{"formula": "oxygen adsorbed on -3%-strained Pt(111) with a subsurface Ir layer", "xc": "r2SCAN (VASP, four layers)", "adsorption energy E_ads of O at 1/4 monolayer [eV]": -0.84, "differential O adsorption energy from 1/4 to 1/2 ML [eV]": -0.2, "work function at 1/4 ML relative to the clean surface [eV]": 0.34, "wavenumber of the perpendicular mode of adsorbed O at 1/4 ML [cm^-1]": 504}
{"formula": "oxygen on Ag(111), after 30 L of O2 at 400 K", "xc": "BEEF-vdW (VASP)", "differential O adsorption energy at the final coverage [eV]": -0.248, "⟨E_ads(O)⟩ [eV]": -0.335}
{"formula": "phosphorus dopant replacing germanium at site 2 of atomic plane 2 (coordinated by 4 Ge) at the interface between germanium and amorphous Ti0.50Ge0.50, sample 1", "xc": "r2SCAN meta-GGA", "ΔV on dopant incorporation [Å3]": -3.39, "energy left over after taking out the dopant atom [eV]": 0.00041, "magnitude of the irreversible volume change left after dopant removal [Å3]": 0.26}
{"formula": "Si jump around site 1 (Si-O-Si bond angles of 118° and 132°) along O-Si⁴⁺-O in Si(001)/SiO2 interface model A", "xc": "HSE06 (CP2K, on relaxed structures)", "energy of formation relative to the atom in the silicon crystal [eV]": 4.72, "reaction energy of the hop [eV]": -0.948}
{"formula": "Ru (11-23) grain boundary with O segregated to interstitial sites 1 and 2", "xc": "PET-MAD (a learned potential)", "GB segregation energy E_seg per defect [eV]": -1.77, "grain boundary excess energy [J/m2]": -0.432, "excess volume per unit grain boundary area [Å]": 0.702}
{"formula": "chemisorbed oxygen on Co(0001) with +7% lattice strain", "xc": "PET-MAD (a learned potential)", "adsorption energy E_ads of O at 1/4 monolayer [eV]": -4.42, "differential O adsorption energy from 1/4 to 1/2 ML [eV]": -3.82, "incremental adsorption energy of O from 1/2 to 1 ML coverage [eV]": -3.10, "wavenumber of the perpendicular mode of adsorbed O at 1/4 ML [cm^-1]": 485}
{"formula": "boron dopant replacing silicon at site 1 of atomic plane 3 (coordinated by 4 Si) at the interface between silicon and amorphous Ti0.50Si0.50, sample 11", "xc": "a tunnelling model on r2SCAN (our DFT code, unrelaxed)", "log base 10 of the area-specific contact resistance in Ω cm²": -9.14}
{"formula": "C-decorated Ru (10-12) grain boundary (interstitial site 2 + tight substitutional site)", "xc": "PET-MAD (a learned potential)", "GB segregation energy E_seg per defect [eV]": -0.457, "excess volume per unit grain boundary area [Å]": 0.793}
{"formula": "P for Si in plane 4 (site 1, with 4 Si as neighbours) at a contact of amorphous Co0.50Si0.50 on Si, sample 3", "xc": "r2SCAN (VASP, relaxed)", "E_seg relative to the bulk [eV]": -0.63, "change in electron barrier height (ΔΦ_B,n) [eV]": -0.912, "ΔV on dopant incorporation [Å3]": -1.71}
{"formula": "Si¹⁺–O–Si⁴⁺ hop of lead in model A of the interface between (110) silicon and SiO2 (crossing path 28, Si–O–Si bond angle of 150°) subjected to -0.1% strain", "xc": "PET-MAD (a learned potential)", "energy of formation relative to the atom in the silicon crystal [eV]": 0.722, "reaction energy of the hop [eV]": 1.25}
{"formula": "Σ9(221) copper bicrystal with sulfur impurities occupying interstitial voids 1 and 3 of the boundary", "xc": "PET-MAD (a learned potential)", "GB segregation energy E_seg per defect [eV]": -0.369, "excess volume per unit grain boundary area [Å]": 1.97}
{"formula": "antimony dopant replacing silicon at site 1 of atomic plane 4 (coordinated by 4 Si) at the interface between silicon and amorphous Mo0.33Si0.67, sample 2", "xc": "r2SCAN meta-GGA", "ΔV on dopant incorporation [Å3]": 8.89, "energy left over after taking out the dopant atom [eV]": 0.022, "magnitude of the irreversible volume change left after dopant removal [Å3]": 0.90}
{"formula": "C-decorated Σ11(113) Cu GB (interstitial positions 1 and 3 occupied)", "xc": "r2SCAN (our DFT code, relaxing)", "GB segregation energy E_seg per defect [eV]": -0.653, "grain boundary excess energy [J/m2]": -1.62, "excess volume per unit grain boundary area [Å]": 1.39}
{"formula": "P hopping along O-Ge(for Si⁴⁺)-O at a Si(001)/SiO2 interface, model A (around 28: Si-O-Si 148° and 148°)", "xc": "HSE06 (CP2K, on a learned potential's structure, spin orbit: False)", "reaction energy of the hop [eV]": -0.0756, "migration barrier E_m [eV]": 1.43}
{"formula": "pathway for GeH(OH) insertion into the H3Si-NH2 bond", "xc": "CCSD(T) at the basis limit", "BE of the complex [kJ mol⁻¹]": 52.13, "barrier to insertion [kJ mol⁻¹]": 49.42, "net energy change from reactants to products [kJ mol⁻¹]": -68.15}
{"formula": "O2 on a Rh monolayer on Ir(111) with 1/2 ML of preadsorbed O", "xc": "the mean of r2SCAN and BEEF-vdW", "activation energy for O2 dissociation [eV]": 0.34, "adsorption energy of dissociatively adsorbed O2 [eV]": -1.83, "surface work function φ prior to O2 adsorption [eV]": 6.39}
{"formula": "Al for Si in plane 1 (site 2, with 1 Ti, 2 Ge and 2 Si as neighbours) at a contact of amorphous Ti0.33(Si,Ge)0.67 on Si0.5Ge0.5, sample 2", "xc": "a tunnelling model on HSE06+SOC", "log base 10 of the area-specific contact resistance in Ω cm²": -9.13}
{"formula": "As_Si at the a-Ti0.50Si0.50/Si interface (wide sample 1, layer 1, site 4, nearest neighbors: 3 Ti, 3 Si)", "xc": "a tunnelling model on r2SCAN (VASP, relaxed, force limit: 0.01)", "log base 10 of the area-specific contact resistance in Ω cm²": -9.37}
{"formula": "B-decorated Σ3(111) GB in Ir (interstitial position 1)", "xc": "r2SCAN (our DFT code, relaxing)", "GB segregation energy E_seg per defect [eV]": -0.71, "grain boundary excess energy [J/m2]": -1.58, "excess volume per unit grain boundary area [Å]": 1.05}
{"formula": "a Σ3 twist (110) grain boundary in Cu with its roomy atom taken out", "xc": "LDA (CP2K, on a learned potential's structure)", "specific grain boundary resistance [fΩ m²]": 0.2454}
{"formula": "O_ads on Rh/Ir(111) capped with one monolayer of Mo", "xc": "r2SCAN (our DFT code)", "adsorption energy E_ads of O at 1/4 monolayer [eV]": -4.26, "differential O adsorption energy from 1/4 to 1/2 ML [eV]": -4.30, "incremental adsorption energy of O from 1/2 to 1 ML coverage [eV]": -3.81, "wavenumber of the perpendicular mode of adsorbed O at 1/4 ML [cm^-1]": 538}
{"formula": "-4.9%-strained Re/W/Ta(110) surface (one Re layer) with adsorbed oxygen", "xc": "PET-MAD (a learned potential)", "adsorption energy E_ads of O at 1/4 monolayer [eV]": -4.14, "differential O adsorption energy from 1/4 to 1/2 ML [eV]": -4.13, "incremental adsorption energy of O from 1/2 to 1 ML coverage [eV]": -3.51, "wavenumber of the perpendicular mode of adsorbed O at 1/4 ML [cm^-1]": 492}
{"formula": "Ru (11-24) grain boundary (structure 2)", "xc": "r2SCAN meta-GGA", "grain boundary excess energy [J/m2]": 2.08, "excess volume per unit grain boundary area [Å]": 0.269, "specific grain boundary resistance [fΩ m²]": 0.7297}
{"formula": "germanium jump along the Si²⁺–O–Si⁴⁺ bridge at a rough interface between Si(001) and SiO2 (across 15, Si–O–Si angle of 142°)", "xc": "PET-MAD (a learned potential)", "reaction energy of the hop [eV]": 0.689, "migration barrier E_m [eV]": 1.79}